Computed values

The H interstitial adjacent to the H interstitial (H_i–H_i) in rutile (titanium(IV) oxide) (charge 0, spin 1, about C1 symmetry, nucleus: Ti with 6 O at 1.98 to 2.04 Å, with the most spin) was studied in PBEsol on HSE06 geometries (remark: not checked against measurements), where its quadrupole coupling eQVzz/h of ⁴⁷Ti equals 11.7 MHz. Within DD-PBE0 on HSE06 geometries, a Ti dopant on a Hf site (TiHf) in monoclinic hafnium(IV) oxide (charge +1, spin 1/2, about C1 symmetry, nucleus: Ti with 7 O at 1.88 to 2.24 Å, part of the defect, 2.07 Å from the atom with the most spin) (remark: not checked against measurements) is found to have a quadrupole coupling eQVzz/h of ⁴⁷Ti of 11.4 MHz.